Calculated properties

As1 Au1 K2 (No. 63) (+2% biaxial strain in the (001) plane) was studied in GLLB-SC (remark: doubtful), where its harmonic average of the effective mass of holes over crystal directions equals 2.059 m_0.

ordered Ga0.5In1.5O3 (No. 6) was studied in PBE+D3(BJ) (remark: doubtful), where its harmonic average of the effective mass of holes over crystal directions equals 1.989 m_0.

Sc3InN4 (C2/m) (-0.5% biaxial strain in the (001) plane) was studied in revPBE, where its harmonic average of the effective mass of holes over crystal directions equals 0.590 m_0.

2H-CuGaO2 (P63/mmc) (+1% biaxial strain in the (0001) plane) was studied in PBEsol (remark: doubtful), where its harmonic average of the effective mass of holes over crystal directions equals 3.247 m_0.

Within PBE, ordered Si0.5Ge0.5O2 (No. 30) (remark: doubtful) is found to have a harmonic average of the effective mass of holes over crystal directions of 0.960 m_0.

Pb2Nb2O7 (Fd-3m) (-1.6% biaxial strain in the (001) plane) was studied in LDA (remark: doubtful), where its harmonic average of the effective mass of holes over crystal directions equals 1.576 m_0.

Within PBE, Al2 La1 Lu1 O6 (No. 44) (remark: doubtful) is found to have a harmonic average of the effective mass of holes over crystal directions of 0.998 m_0.

Within PBEsol+U, Cd3BeS2Se2 (P3m1) is found to have a harmonic average of the effective mass of holes over crystal directions of 0.364 m_0.

Within PBEsol, ordered K0.5Na0.5Ta0.5Nb0.5O3 (No. 47) (remark: doubtful) is found to have a harmonic average of the effective mass of holes over crystal directions of 1.780 m_0.

rocksalt SrS was studied in WC, where its harmonic average of the effective mass of holes over crystal directions equals 0.493 m_0.

schuetteite (Hg3SO6) (No. 152) (+1.2% biaxial strain in the (0001) plane) was studied in r2SCAN+D3(BJ), where its harmonic average of the effective mass of holes over crystal directions equals 1.691 m_0, its strain energy per atom equals 2.121 meV per atom and its average of the two in-plane principal stresses (tension taken as positive) equals 2.066 GPa.

Within LDA+SOC, Hf1 S4 Sn1 (No. 156) is found to have a harmonic average of the effective mass of holes over crystal directions of 0.356 m_0.

Be1 S2 Zn1 (No. 160) (+3% biaxial strain in the (0001) plane) was studied in r2SCAN, where its harmonic average of the effective mass of holes over crystal directions equals 0.473 m_0, its strain energy per atom equals 16.34 meV per atom and its average of the two in-plane principal stresses (tension taken as positive) equals 4.909 GPa.

Hg2 Mg1 S3 (No. 156) was studied in LDA, where its harmonic average of the effective mass of holes over crystal directions equals 0.143 m_0, its Voigt–Reuss–Hill shear modulus equals 15.29 GPa, its Hill-averaged Young's modulus equals 42.47 GPa, its C11 equals 91.58 GPa, its C12 equals 55.06 GPa and its C13 equals 47.20 GPa.

ordered Sc0.25Ga0.25Al0.5N (No. 111) was studied in PBEsol, where its harmonic average of the effective mass of holes over crystal directions equals 2.646 m_0.

beta-SnS (Cmcm) (+2.4% uniaxial strain along [001]) was studied in LDA, where its harmonic average of the effective mass of holes over crystal directions equals 0.120 m_0, its strain energy per atom equals 2.948 meV per atom and its uniaxial stress σ (positive in tension) equals 1.717 GPa. Experimentally, unstrained SnS (orthorhombic, Pnma) has a hole mass of 0.95 m_e (density-of-states).

ordered AlSe0.625S0.375 (No. 8) was studied in LDA, where its harmonic average of the effective mass of holes over crystal directions equals 0.532 m_0.

Within WC, ordered PbZr0.5Ti0.5O3 (No. 160) (+1.6% biaxial strain in the (0001) plane) is found to have a harmonic average of the effective mass of holes over crystal directions of 0.634 m_0.

ordered Mg0.875Zn0.125Se (No. 65) was studied in PBEsol (remark: doubtful), where its harmonic average of the effective mass of holes over crystal directions equals 0.594 m_0.

ordered LiTa0.5Nb0.5O3 (No. 146) was studied in LDA, where its harmonic average of the effective mass of holes over crystal directions equals 1.849 m_0.

ordered AlP0.5As0.5 (No. 156) (+3% uniaxial strain along [0001]) was studied in LDA, where its harmonic average of the effective mass of holes over crystal directions equals 0.334 m_0, its strain energy per atom equals 8.244 meV per atom and its uniaxial stress σ (positive in tension) equals 4.175 GPa.

Al1 O4 Tl1 Zn1 (No. 160) was studied in PBE (remark: doubtful), where its harmonic average of the effective mass of holes over crystal directions equals 2.136 m_0.

HfZrCl8 (P2) was studied in PBE (remark: doubtful), where its harmonic average of the effective mass of holes over crystal directions equals 2.151 m_0.

Within GLLB-SC, Mg1 Pb2 Se2 Te1 (No. 44) (remark: doubtful) is found to have a harmonic average of the effective mass of holes over crystal directions of 0.294 m_0.

Within PBEsol, ordered Si0.5Ge2.5N4 (No. 6) (-3% biaxial strain in the (001) plane) (remark: doubtful) is found to have a harmonic average of the effective mass of holes over crystal directions of 2.723 m_0.

Within PBEsol, high quartz (SiO2) (remark: doubtful) is found to have a harmonic average of the effective mass of holes over crystal directions of 2.969 m_0.

Within mBJ, As1 Li2 Nb1 O6 (No. 146) (remark: doubtful) is found to have a harmonic average of the effective mass of holes over crystal directions of 3.663 m_0.

ordered InTe0.25Se0.5S0.25 (No. 160) was studied in PBE+D3(BJ) (remark: doubtful: the gap is so narrow that the bands may be inverted), where its harmonic average of the effective mass of holes over crystal directions equals 0.173 m_0.

Al2 Hf1 O6 Pb1 (No. 123) (at 2 GPa) was studied in RPBE (remark: doubtful), where its harmonic average of the effective mass of holes over crystal directions equals 2.326 m_0.

Within r2SCAN+rVV10, SnZnO2 (P4mm) (at 3 GPa) is found to have a harmonic average of the effective mass of holes over crystal directions of 0.648 m_0.

Within PBEsol, ordered Ge0.25Si0.75O2 (No. 10) is found to have a harmonic average of the effective mass of holes over crystal directions of 1.240 m_0.

Sr2LaNbO6 (Pmm2) was studied in PBEsol (remark: doubtful), where its harmonic average of the effective mass of holes over crystal directions equals 2.745 m_0.